{"compound": "amorphous InGaZnO4 of low density (5.53 g/cm³)", "system": "O atom (bonded to 2 Ga and 1 Zn; 2.44 Å from the defect) at interstitial H (charge +1; as a hydroxyl; nearest metals In at 2.6 Å, Ga at 2.6 Å, In at 3.0 Å, Ga at 3.0 Å and Zn at 3.5 Å)", "method": "HSE06 on r2SCAN geometries", "remark": "such values missed their lab check; a learned potential made the glass; includes a lasting rearrangement of the glass", "¹⁷O quadrupole coupling C_Q (eQV_zz/h) [MHz]": 5.03}